Computed values

When Ga2TaAsO8 (Cmmm) (-3.6% biaxial strain in the (010) plane) is calculated with r2SCAN, the largest As–ligand distance in the first coordination shell is 1.842 Å and the lattice strain perpendicular to the (010) planes is 2.462 %.
When anduoite (RuAs2) (under uniaxial strain of +1% in the [001] direction) is calculated with r2SCAN, the largest As–ligand distance in the first coordination shell is 2.486 Å and the ⟨ε⊥⟩ is -0.173 %.
We ran r2SCAN on orthorhombic B5N3PAs (Imm2) (+1.5% (100) biaxial strain) and found that its largest As–ligand distance in the first coordination shell is 1.980 Å and its lattice strain perpendicular to the (100) planes is -0.473 %.
We ran HSE06+D3 on AsCl2Br (P1) (at 2 GPa) and found that its largest As–ligand distance in the first coordination shell is 2.345 Å and its ΔV/V0 is -22.40 %.
We ran r2SCAN on orthorhombic Cs2AuAs (Cmcm) (at p = 8 GPa) and found that its largest As–ligand distance in the first coordination shell is 2.471 Å and its ΔV/V0 is -21.85 %.
We ran HSE06 on triclinic In2Ga4NP4As (P1) (+1% (100) biaxial strain) and found that its largest As–ligand distance in the first coordination shell is 2.646 Å and its lattice strain perpendicular to the (100) planes is -0.753 %.
We ran r2SCAN+D3(BJ) on As2Se3 (C2/m) (-0.5% uniaxial strain along [010]) and found that its largest As–ligand distance in the first coordination shell is 2.846 Å and its ⟨ε⊥⟩ is 0.200 %.
When orthorhombic Al6As5Sb (C222) is calculated with r2SCAN, the largest As–ligand distance in the first coordination shell is 2.481 Å.
When orthorhombic ordered In0.8Ga0.2As (Imm2) is calculated with r2SCAN, the largest As–ligand distance in the first coordination shell is 2.649 Å.
When orthorhombic InAlPAs (Pmm2) (under uniaxial strain of -1.5% in the [001] direction) is calculated with HSE06, the largest As–ligand distance in the first coordination shell is 2.603 Å and the ⟨ε⊥⟩ is 0.512 %.
When InAl3AsSb3 (Cm) (at 2 GPa) is calculated with HSE06, the largest As–ligand distance in the first coordination shell is 2.535 Å and the ΔV/V0 is -3.260 %.
When monoclinic In4AlGaP2As4 (Cm) (+1.5% (001) biaxial strain) is calculated with HSE06, the largest As–ligand distance in the first coordination shell is 2.677 Å and the lattice strain perpendicular to the (001) planes is -0.790 %.
When Ga2Al3P4As (Imm2) (+2.4% biaxial strain in the (010) plane) is calculated with r2SCAN, the largest As–ligand distance in the first coordination shell is 2.473 Å and the lattice strain perpendicular to the (010) planes is -1.193 %.
When monoclinic InAl2GaAs2Sb2 (Pm) (-0.75% (010) biaxial strain) is calculated with r2SCAN, the largest As–ligand distance in the first coordination shell is 2.621 Å and the lattice strain perpendicular to the (010) planes is 0.497 %.
We ran r2SCAN on InAl2GaAsBi3 (Pm) (at 2 GPa) and found that its largest As–ligand distance in the first coordination shell is 2.648 Å and its ΔV/V0 is -3.856 %.
We ran r2SCAN on Al4NP2As (Pmm2) (-1% uniaxial strain along [001]) and found that its largest As–ligand distance in the first coordination shell is 2.393 Å.
When monoclinic AsNS2F6 (C2/m) (at p = 1 GPa) is calculated with r2SCAN+D3(BJ), the largest As–ligand distance in the first coordination shell is 1.741 Å and the ΔV/V0 is -4.870 %.
When Al3NPAs (Imm2) (at 2.5 GPa) is calculated with r2SCAN, the largest As–ligand distance in the first coordination shell is 2.370 Å and the ΔV/V0 is -2.227 %.